Calculated properties

r²SCAN+U predicts that EuS in Pm-3m, no. 221 has a mean combined spin moment of each Eu atom and the polarization it induces of 6.99 μB.